DFT results

At the BEEF-vdW level, VCrRu2 in P4/mmm, tetragonal (remark: doubtful: the cell and its end members may not have kept one structure) shows an energy of mixing ΔE_mix (reference states: VRu and CrRu, both in space group Pm-3m) of -36.81 meV per atom.